Calculated properties

* GeH₄* on bixbyite Y₂O₃(111) fluorinated with 3.1 bridging F per nm², 0.52 intact molecules per nm²: HSE06-D3//r²SCAN+rVV10 (remark: not checked against measurements) binding energy to the surface (negative if bound) -0.57 eV
* polar orthorhombic (Pca21) ZrO2 with La on 3.12% of the cation sites and Cl on 1.56% of the anion sites, stress-free, one quasi-random Zr31LaO63Cl cell, uniform polarization reversal with the polar and spacer layers swapping roles: DFT-r2SCAN (remark: the same calculation in r2SCAN+rVV10 missed its lab check; another path to the same state is lower; real films switch at far lower fields) forward intrinsic coercive field (maximum-slope estimate from the switching path) 10.4 MV/cm, intrinsic coercive field from max. dE/dP along the path, backward switching 6.6 MV/cm
* Al₇BN₈ (space group Cm), boron-site vanadium, alloy with an ordered atomic arrangement: DFT-HSE06 r_min(V–N), charge state q = -1 2.10 Å, V displacement from the ideal lattice site, charge state -1 0.23 Å
* bare W(100) surface, one impact of a neutral 25 eV He atom, impacting along the normal, in-plane distances 1.16 Å and 1.63 Å from two uppermost W atoms, at 0 K: r²SCAN molecular dynamics (remark: one trajectory, not a mean) kinetic energy of all atoms neither sputtered nor reflected at the end of the run (400 fs) 7.06 eV, final potential energy gain after 400 fs 13.99 eV, time-integrated power lost through damping to the surrounding solid at the end of the 400 fs trajectory 4.08 eV
* m-ZrO₂ (001) slab in vacuum (P21/c, 6 cation layers), 2×1 in-plane supercell, bare slab, 2 La replacing Zr plus 1 O vacancy in a 54 Å² cell, dopants in the topmost cation layer: r²SCAN+rVV10 (remark: not checked against measurements; includes a lasting rearrangement of the host) mean doping-induced bond-vector change in cation layer 1 from the dopant-side face 1.16 Å, mean doping-induced bond-vector change in cation layer 2 from the dopant-side face 0.30 Å, mean doping-induced bond-vector change in cation layer 3 from the dopant-side face 0.14 Å, mean doping-induced bond-vector change in cation layer 4 from the dopant-side face 0.07 Å, mean doping-induced bond-vector change in cation layer 5 from the dopant-side face 0.04 Å, mean doping-induced bond-vector change in cation layer 6 from the dopant-side face 0.03 Å
* a-In₂O₃, O atom (neighbours In at 2.12 Å (which has 6 O), In at 2.14 Å (6 O), In at 2.16 Å (5 O)), undefected host, quenched structure no. 6, broadening width 1 eV, energies corrected to reproduce the experimental peak in ZnO: LAK with a full core hole on r²SCAN geometries (remark: such values missed their lab check; a learned potential made the glass) photon energy at which the O K-edge absorption cross section first reaches 0.25 Mb 531.19 eV, center of gravity of the O K-edge absorption from 528 to 548 eV 537.86 eV, O K-edge XAS peak position (1st of 2 peaks) 533.1 eV, position of the 2nd of 2 oxygen K-edge absorption peaks 538.3 eV
* bare Ru(0001), one impact of a neutral 50 eV Ar atom, incident along the normal, on a line that passes 0.77 Å from Ru at the top and 1.30 Å from Ru 2.0 Å below the top, slab at 0 K, at the moment of the greatest force on the projectile: RPBE on r²SCAN geometries (remark: not checked against measurements; one trajectory, not a mean) relative potential energy (reference: substrate at rest, projectile far from the surface) 28.82 eV
* Nb_2 cluster supported on a WS₂ monolayer, unreacted on the surface: rev-vdW-DF2 (remark: the same calculation in r2SCAN+rVV10 missed its lab check) E_upright/heaped − E_flat 1.11 eV
* Al(Me-amd)(C2H5)2 adsorbed on Al-terminated Ni2Al3(10-11), Me-amd: N,N'-dimethylacetamidinate: optB88-vdW//rev-vdW-DF2 (remark: the same calculation in rev-vdW-DF2 missed its lab check) ΔE_ads (negative for stable adsorption) -2.45 eV, E_form using solid Al and CH₄, NH₃ and H₂ gases as references 3.36 eV
* amorphous oxide with a metal composition of In:Ga:Zn = 2:1:2, O atom (bonded to 2 In and 1 Zn; 2.52 Å from the defect) at an O vacancy holding one H (charge -1; as H on metal; the missing O was bonded to 3 In and 1 Ga; nearest metals Ga at 1.8 Å, In at 2.2 Å, In at 2.4 Å, In at 2.5 Å and Ga at 3.4 Å): HSE06 on r²SCAN geometries (remark: such values missed their lab check; a learned potential made the glass; it may ionize in a larger cell; metals trap two of the electrons, and in HSE06 such forms are almost never as stable as charge +1) ¹⁷O quadrupole coupling constant (C_Q) 4.66 MHz
* MeSH adsorbed on bare monoclinic HfO2(-111), coverage 0.76 per nm², reacted: split into CH3S (on Hf) and H (on O), 1 S-H bond opened: r²SCAN+rVV10 (remark: not checked against measurements; other products may be lower) energy of reactive adsorption from the gas phase, negative for exothermic adsorption -1.65 eV
* pristine Cu(110), ordered monolayer of the phosphonic acid C10H6F17O3P (R-PO(OH)2 → RPO3H* + ½ H2, R = 1H,1H,2H,2H-perfluorodecyl), 2-molecule cell, 3.72 molecules/nm²: optB88-vdW on rev-vdW-DF2 geometries (remark: this kind of calculation missed its lab check; such changes were mostly too negative; noisy by about 0.05 eV; a thicker slab binds a little more weakly) Φ_coated − Φ_uncoated 0.98 eV
* a-Si:H with 10 at.% H (H₁₂Si₁₀₈ model), reaction Si-Si + CH3OH → Si-OCH3 + H-Si of one molecule with one Si-Si bond, one 2.29 Å bond taken as representative, with the attacked Si bonded to 2 H and 2 Si and the leaving Si bonded to 4 Si at angles of 101°, 103° and 132° to the bond: r²SCAN on r²SCAN+rVV10 geometries (remark: barely checked against measurements; a learned potential made the glass; other bonds change too; probably about 0.2 eV too low, to judge by coupled cluster on molecules; the highest of 2 saddles; the attacked bond doesn't fully break; a higher saddle may lie on the way) E_act with respect to the molecule's most favorable state next to the bond 1.74 eV
* thermal atomic layer deposition of Al₃Sc on the Al/Sc-terminated Al₃Sc(111) surface using scandium acetylacetonate (Sc(acac)3) followed by AlCl₃ and then H₂, doses: 10 Pa for 2 s then 100 Pa for 10 s then 100 Pa for 10 s, with 5 s purges, acac: acetylacetonate: a mean-field microkinetic model on optB88-vdW//rev-vdW-DF2 (worse than guessing on published processes) (remark: this model missed its lab check; the model has no sink for the precursor's carbon, so any that stays limits growth; saturation is unsure, as dense layers rebuild the surface; no growth of Al3Sc, with solid Sc2O3 favoured; that may be false, as this functional puts deposition too far uphill) net growth per cycle of aluminum at a deposition temperature of 300 °C -0.16 atoms/nm², net growth per cycle of scandium at a deposition temperature of 300 °C -0.053 atoms/nm²
* β-Si₃N₄(0001) surface with 6.0 NH₂/nm² and 6.0 NH/nm², reaction N-H* + Ta(OEt)5 → N-Ta(OEt)4* + EtOH (first ligand exchange), simulation cell of area 1.50 nm²: transition-state theory on rev-vdW-DF2//r²SCAN+rVV10 (remark: r2SCAN+rVV10 missed its lab check on barriers; the products lie above the transition state) log10 k for the surface reaction of the adsorbed reactant (k in s⁻¹, 100 °C) 3.6, log10 k for the surface reaction of the adsorbed reactant (k in s⁻¹, 200 °C) 5.6, log10 k for the surface reaction of the adsorbed reactant (k in s⁻¹, 300 °C) 6.8, log10 k for the surface reaction of the adsorbed reactant (k in s⁻¹, 400 °C) 7.7
* the aqueous cleavage of the Si-O bond of Si(CH3)2(OH)-OSiH3 (a cluster model of a low-k organosilicate) by H3PO4 with H3O⁺, 3 further explicit waters, etchant at 1 mol/L, its parts already together, direct path with no adduct: ωB97M-V/SMD//B3LYP-D4 (remark: this method missed its lab check) maximum Gibbs energy rise from the reactants or any minimum to a later transition state at 25 °C 88.0 kJ mol⁻¹, log10 of the pseudo-first-order Eyring rate constant per bond in s⁻¹ at 25 °C and 1 mol/L preassociated etchant -2.6
* Ni(111) with a single adatom, reaction Ni(CO)* → Ni(CO)(g) at the added Ni atom (originally bonded to 3 Ni), cell area 1.30 nm²: rev-vdW-DF2//r²SCAN+rVV10 (remark: not checked against measurements) E_des(etch product) 2.87 eV
* alpha-Al₂O₃ (space group R-3c), aluminum-site yttrium neighboring aluminum-site yttrium, charge -1, spin 1/2, about C1 symmetry, nucleus: Al with 6 O at 1.79 to 2.05 Å, 4.91 Å from the atom with the most spin: PBEsol on HSE06 geometries (remark: the isotropic part lacks core polarization) isotropic hyperfine parameter a for ²⁷Al 65.0 MHz, b(²⁷Al) = (A_∥ − A_iso)/2 1.62 MHz
* Pt adatom on freestanding monolayer 1T-HfSe₂: dielectric-dependent range-separated hybrid r²SCAN (remark: depends on the cell's size; a charge is only barely stable; such values missed their lab check) (2+/+) double donor level above the valence band 0.04 eV, (2+/+) double donor level below the conduction band 2.02 eV, position of the +2/+1 defect transition level relative to E_vac -6.46 eV, (-/2-) double acceptor level above the valence band 2.03 eV, (-/2-) double acceptor level below the conduction band 0.02 eV, position of the -1/-2 defect transition level relative to E_vac -4.46 eV
* Ge(111), with one H on each top Ge atom, etch step (*Ge)GeCl3 + Cl(g) → *Ge• + GeCl4(g) (Cl• breaking the last Ge-Ge back bond), 1.25 nm² cell: RPBE//r²SCAN+rVV10 (remark: r2SCAN+rVV10 missed its lab check on barriers; a barrierless path may exist; any barrier to the etchant's arrival is left out; its electronic state is in doubt; semilocal DFT tends to lower or remove radicals' barriers; the saddle covers only a later part of the step; the saddle covers only part of the step) reverse barrier height referenced to the adsorbed products 0.45 eV
* diamond cubic Si (space group Fd-3m), Pt on Si's site next to Sb on Si's site, charge 0, spin 1/2, about Cs symmetry, nucleus: Si with 1 Pt at 2.33 Å and 3 Si at 2.33 to 2.36 Å, 2.33 Å from the atom with the most spin: r²SCAN on HSE06 geometries ∫(ρ↑ − ρ↓) dV over the atom's Voronoi cell 0.210 electrons
* amorphous Ga-Zn mixed oxide with a molar Ga-to-Zn ratio of 1:1, O atom (bonded to 3 Ga; 3.24 Å from the defect) at an O vacancy with one H 2.8 Å away (charge -1; as H on metal; the missing O was bonded to 2 Ga and 1 Zn; the metals nearest to the vacant site are Ga at 1.5 Å, Zn at 1.9 Å, Ga at 2.1 Å, Zn at 3.3 Å and Ga at 3.4 Å): HSE06 on r²SCAN geometries (remark: such values missed their lab check; a learned potential made the glass; metals trap two of the electrons) ¹⁷O quadrupole coupling constant (C_Q) 5.97 MHz
* reaction Al(Cp)* → Al* + (Cp)* on Al/Cu-terminated θ-CuAl2(101): r²SCAN+rVV10//rev-vdW-DF2 (remark: this method puts whole depositions too far uphill) reaction energy at infinite separation of the adsorbed species -0.03 eV
* gaseous BCl2(hmds)⁺, doublet, cation of: (bis(trimethylsilyl)amino)dichloroborane: ωB97X-D3(BJ) distance between the central B atom and a coordinating Cl atom 1.725 Å, B–N separation 1.460 Å, Cl-B-Cl bond angle 124 degrees, Cl–B–N interatomic angle 118 degrees
* Hf(NH₂)F(ads) → Hf(NH₂)(ads) + F(ads) on HfN(100) with mixed Hf/N termination: RPBE//rev-vdW-DF2 activation barrier relative to the adsorbed reactant 1.63 eV
* AlH3(N(CH3)3) adsorbed on Rh(111) precovered with 1.9 acac per nm², 1.57 nm² cell, acac: acetylacetonate: RPBE//rev-vdW-DF2 (remark: the same calculation in rev-vdW-DF2 missed its lab check on clean surfaces; it may split as it lands) ΔE_ads (negative for stable adsorption) -2.06 eV
* Ru₂Al₃ (space group I4/mmm), isolated [100] nanowire with a diameter of 0.92 nm, made, 15 atoms/cell, cell formula Al₉Ru₆, 300 K, I ∥ wire axis: PBEsol on rescaled r²SCAN geometries (remark: not checked against measurements) conductance in the ballistic limit 6.17 G₀, ballistic conductance per unit cross-sectional area 0.727 ×10¹⁵ S/m², ballistic conductance per unit area relative to bulk 1.48, fraction of bulk conductivity at the same constant scattering time 1.11
* bilayer of GaSe-type Ga2SSe (Se-Ga-Ga-S from the bottom) on GaS in AbbA AccA stacking, stacking written from the bottom layer up, anion sites capitalized, lattice mismatch fully accommodated by strain: rev-vdW-DF2 (remark: not checked against measurements; sensitive to the choice of valence shells) energy difference from the AbbA BaaB stacking 59.77 meV per unit cell, interlayer separation measured between the facing planes of atoms 3.796 Å
* CHOH adsorbate on molybdenum (321) with ethylbenzene preadsorbed at an areal density of 1.2 nm⁻², 1.67 nm² cell, PhEt: ethylbenzene: rev-vdW-DF2 (remark: this method missed its lab check on clean surfaces; the clean surface's cell may differ in width) weakening of adsorption relative to the clean surface (positive if weaker) -0.03 eV
* orthorhombic PbZrO₃, zirconium-site ruthenium: DFT-r2SCAN ruthenium Bader net charge at a total defect charge of +4 2.37 e, ruthenium Bader net charge at a total defect charge of +3 2.31 e, ruthenium Bader net charge at a total defect charge of +2 2.22 e, ruthenium Bader net charge at a total defect charge of +1 2.13 e, ruthenium Bader net charge at a total defect charge of 0 1.87 e, ruthenium Bader net charge at a total defect charge of -1 1.56 e
* amorphous Ga-Zn mixed oxide with a molar Ga-to-Zn ratio of 1:5, Zn atom (bonded to 4 O; to 5 O without the defect; 2.48 Å from the defect) at interstitial H (charge -1; as H on metal; nearest metals Zn at 1.6 Å, Zn at 1.7 Å, Zn at 2.5 Å, Zn at 3.0 Å and Ga at 3.0 Å): LAK on r²SCAN geometries (remark: such values missed their lab check; a learned potential made the glass; usually not the lowest form at this charge; includes a lasting rearrangement of the glass; the sign means little, as η is near 1) ⁶⁷Zn quadrupolar coupling constant C_Q -11.8 MHz
* amorphous In-Ga-Zn oxide (In:Ga:Zn = 5:1:6), O atom (bonded to 1 In and 3 Zn at 1.95 to 2.14 Å), defect-free, quenched sample 5: HSE06 on r²SCAN geometries (remark: such values missed their lab check; a learned potential made the glass) ¹⁷O quadrupole coupling constant (C_Q) -2.08 MHz